Calculated properties

the conversion of adsorbed Mo(acac)3 into adsorbed Mo(CH₃C(O)CC(CH₃)O)(acac)2 plus adsorbed H on Mo(110) covered beforehand with 6.8 NH per nm² (1.75 nm² cell, acac: acetylacetonate) was studied in harmonic transition-state theory on RPBE//rev-vdW-DF2 (remark: may be too fast, as any rise to the separated fragments isn't counted), where its log10 of the unblocked reaction probability per gas-surface encounter at 300 °C (no blocking by the layer) equals -24.3.
the reaction Ni(tmeda)Cl2* → NiCl2* + tmeda* on Ni/Si-terminated NiSi(111) precovered with 3.9 I per nm² (1.54 nm² cell, tmeda: tetramethylethylenediamine) was studied in harmonic transition-state theory on r²SCAN+rVV10//rev-vdW-DF2 (remark: the same calculation in rev-vdW-DF2 missed its lab check on clean surfaces' barriers; the path may rise further; any barrier to entering the layer is left out; only an estimate, as no saddle converged; may be too fast, as any rise to the separated fragments isn't counted; may be bound too weakly, as this method favours another spin), where its log10 of the unblocked reaction probability per gas-surface encounter at 300 °C (no blocking by the layer) equals 0.0.
Within harmonic transition-state theory on RPBE//rev-vdW-DF2, the reaction Ni(iPr-dad)2* → Ni(iPr-dad)* + iPr-dad* on Al/Ni-terminated NiAl(110) precovered with 21.9 Ni per nm² (1.64 nm² cell, iPr-dad: 1,4-diisopropyl-1,4-diazabutadiene) (remark: the barrier may be far too high, as the path may not begin at the reactant's lowest pose; may include the slab's own magnetism; the program warned about an electronic state; DFT didn't follow the whole path; may be too fast, as any rise to the separated fragments isn't counted) is found to have a log10 of the reactive sticking coefficient at 300 °C of -18.7.
the decomposition of RuCl₂(CO)₃* to RuCl₂(CO)₂* + CO* on Al-terminated RuAl(100) with an overlayer of 14.9 Al atoms nm⁻² (1.07 nm² cell) was studied in harmonic transition-state theory on r²SCAN+rVV10//rev-vdW-DF2 (remark: the same calculation in rev-vdW-DF2 missed its lab check on clean surfaces' barriers; the layer is metastable; only an estimate, as no saddle converged; may be too fast, as any rise to the separated fragments isn't counted; further bonds break past the saddle), where its log10 of the reactive sticking coefficient at 300 °C equals 0.0.
the reaction SiH3N(CH3)2* → N(CH3)2* + SiH3* on Si-terminated PtSi(011) (axes b < a < c) precovered with 3.8 PF3 per nm² (1.58 nm² cell) was studied in harmonic transition-state theory on optB88-vdW//rev-vdW-DF2 (remark: the same calculation in rev-vdW-DF2 missed its lab check on clean surfaces' barriers; the barrier may be far too high, as the path may not begin at the reactant's lowest pose; counts from the reactant's rearranged layer; the top may be too high, as its layer is in a higher form than the reactant's; any barrier to entering the layer is left out; may be too fast, as any rise to the separated fragments isn't counted), where its log10 of the unblocked reaction probability per gas-surface encounter at 300 °C (no blocking by the layer) equals -4.2.
H₂O* → OH* + H* on Ru(101̄5) with 1.2 chd per nm² (1.69 nm² cell, chd: 1,3-cyclohexadiene) was studied in harmonic transition-state theory on RPBE//rev-vdW-DF2 (remark: any barrier to entering the layer is left out), where its log10 of the unblocked reaction probability per gas-surface encounter at 300 °C (no blocking by the layer) equals -6.3.
Within harmonic transition-state theory on RPBE//rev-vdW-DF2, the reaction Rh(EtCp)(cod)* → Rh(cyclo[CCH2CH2CHCHCH2CH2CH])(EtCp)* + H* on Rh(211) precovered with 1.1 (EtCp) per nm² (1.78 nm² cell, cod: 1,5-cyclooctadiene) (remark: DFT didn't follow the whole path; may be too fast, as any rise to the separated fragments isn't counted) is found to have a log10 of the unblocked reaction probability per gas-surface encounter at 300 °C (no blocking by the layer) of -22.9.
the acetylacetonate complex Ir(acac)(CO)₂* splitting into Ir(acac)(CO)* and CO* on Ir(211) precovered to 4.4 Al per nm² (1.82 nm² cell, acac: acetylacetonate) was studied in harmonic transition-state theory on RPBE//rev-vdW-DF2 (remark: only an estimate, as no saddle converged; may be too fast, as any rise to the separated fragments isn't counted), where its log10 of the reactive sticking coefficient at 300 °C equals -2.5.
Within harmonic transition-state theory on r²SCAN+rVV10//rev-vdW-DF2, the reaction Co(acac)3* → Co(CH3C(O)CHC(CH2)O)(acac)2* + H* on Si-terminated CoSi2(111) precovered with 6.1 H per nm² (1.49 nm² cell, acac: acetylacetonate) (remark: the same calculation in rev-vdW-DF2 missed its lab check on clean surfaces' barriers; any barrier to entering the layer is left out; may be too fast, as any rise to the separated fragments isn't counted) is found to have a log10 of the unblocked reaction probability per gas-surface encounter at 300 °C (no blocking by the layer) of -4.6.
the reaction Al(C2H5)2(EtCp)* → Al(C2H5)(EtCp)* + C2H5* on Al-terminated Ni2Al3(10-11) was studied in harmonic transition-state theory on optB88-vdW//rev-vdW-DF2 (remark: the same calculation in rev-vdW-DF2 missed its lab check on barriers), where its log10 of the reactive sticking coefficient at 300 °C equals 0.0.
Within harmonic transition-state theory on RPBE//rev-vdW-DF2, the reaction Ni(CH₂CHCH₂)₂* → Ni(CH₂CHCH₂)(CH₂CHCH)* + H* on Ni-terminated δ-Ni₂Si(100) (axes b < a < c) precovered with 2.9 CH₂CHCH₂ per nm² (1.05 nm² cell) (remark: the layer rearranges into a higher form than its reference, and a lower one may exist; may be too fast, as any rise to the separated fragments isn't counted) is found to have a log10 of the unblocked reaction probability per gas-surface encounter at 300 °C (no blocking by the layer) of -26.2.